## Ru(CH3NC(CH3)NCH2)(Me-amd)(CO)2 adsorbed on Ru(0001) precovered with 12.6 Si per nm², 1.59 nm² cell, Me-amd: N,N'-dimethylacetamidinate
RPBE//rev-vdW-DF2 results
remark: the same calculation in rev-vdW-DF2 missed its lab check on clean surfaces; the surface itself rearranges; the layer rearranges into a higher form than its reference, and a lower one may exist; an adsorbed state may be short-lived; the layer has a lower arrangement that the search missed; the search may have missed a lower arrangement of the layer; the clean surface was searched harder than the layer; it binds differently on the clean surface
change in adsorption energy from the clean surface (positive if weaker): 1.12 eV